In3Ga4P5As2 (space group Cm), neutral P-on-In antisite (site 3 of 3), 42-atom cell by PBEsol (remark: doubtful: it relaxed to a cell whose proportions differ from the given one's by over 8%) → net spin moment of the cell 0.222 μB, largest spin moment on one atom 0.064 μB
H2HgNCl (space group Pmma), neutral N interstitial, 40-atom cell by r²SCAN+D3(BJ) → net spin moment of the cell 1 μB, largest spin moment on one atom 0.342 μB
chalcopyrite MgSiAs2, Y(Mg) center, 1 in 16 by optB88-vdW (remark: doubtful: the moment doesn't fit the electron count, so bands are partly filled on this k-mesh) → net spin moment of the cell 0.500 μB, largest spin moment on one atom 0.220 μB
LiPbBr3 (space group P21/m, no. 11), Cu(Pb) center, 1 in 6 by PBEsol (remark: doubtful: it relaxed to a cell whose proportions differ from the given one's by over 8%) → net spin moment of the cell 1 μB, largest spin moment on one atom 0.440 μB
K2MnCl4Br2 (space group I4/mmm, no. 139), In(Mn) center, 1 in 4 by r2SCAN (remark: doubtful: the moment doesn't fit the electron count, so bands are partly filled on this k-mesh) → net spin moment of the cell 9.328 μB, largest spin moment on one atom 3.061 μB
hexagonal InGaO3 (space group P63/mmc, no. 194), Be(In) center, 1 in 6 by PBEsol → net spin moment of the cell 1 μB, largest spin moment on one atom 0.183 μB
ZrTa2MoS8 (space group Pmm2), neutral S vacancy (next to 1 Ta and 2 Zr), 24-atom cell by HSE06 → net spin moment of the cell 0.004 μB, largest spin moment on one atom 0.004 μB
Na4AgI5 (space group R-3m, no. 166), neutral V(I) center (site 2 of 3), 30-atom cell by r²SCAN+rVV10 → net spin moment of the cell 1 μB, largest spin moment on one atom 0.033 μB
In7NP6 (space group Imm2, no. 44), neutral V(In) center (site 4 of 4), 28-atom cell by SCAN+rVV10 (remark: doubtful: the moment doesn't fit the electron count, so bands are partly filled on this k-mesh) → net spin moment of the cell 1.111 μB, largest spin moment on one atom 0.445 μB
ordered Ga0.375Al0.625As0.5Sb0.5 (space group P1, no. 1), Ti(Al) center (site 1 of 5), 1 in 10 by PBEsol+SOC (remark: doubtful: the moment doesn't fit the electron count, so bands are partly filled on this k-mesh) → net spin moment of the cell 0.833 μB, largest spin moment on one atom 0.597 μB, largest orbital moment on one atom, in size 0.011 μB
Ga4BNP4 (space group Cm, no. 8), neutral V(P) center (site 1 of 4), 30-atom cell by N12 (remark: doubtful: the moment doesn't fit the electron count, so bands are partly filled on this k-mesh) → net spin moment of the cell 0.778 μB, largest spin moment on one atom 0.157 μB
Cu3Nb2O8 (space group P-1, no. 2), Ta(Cu) center (site 1 of 2), 1 in 6 by r²SCAN+D3(BJ) (remark: not the ground state) → net spin moment of the cell 2 μB, largest spin moment on one atom 0.617 μB
CuMoO4-III (space group P-1), Al substituting for Cu, 1 in 4 by r2SCAN (remark: not the ground state) → net spin moment of the cell 2 μB, largest spin moment on one atom 0.552 μB
Zr3S4Se2 (space group P-3m1, no. 164), neutral V(Zr) center (next to 6 S), 36-atom cell by r²SCAN+D3(BJ) (remark: doubtful: the moment doesn't fit the electron count, so bands are partly filled on this k-mesh) → net spin moment of the cell 2.998 μB, largest spin moment on one atom 0.442 μB
AgAuAl2O4 (space group P-6m2, no. 187), Cd(Al) center, 1 in 8 by B1WC (remark: doubtful) → net spin moment of the cell 0.333 μB, largest spin moment on one atom 0.061 μB
BaCrS2 (space group P4/nmm, no. 129), Y(Ba) center, 1 in 8 by r²SCAN+rVV10 (remark: doubtful) → net spin moment of the cell 0.235 μB, largest spin moment on one atom 3.394 μB